{"compound": "perovskite-phase GdScO₃", "system": "(001) film at +3% biaxial strain, space group Cc, pseudocubic axes a ≤ b", "method": "PBEsol on r²SCAN+rVV10 geometries", "remark": "this method missed its lab check", "optical permittivity along a": 4.70, "optical permittivity along b": 4.70, "optical permittivity along c": 4.69}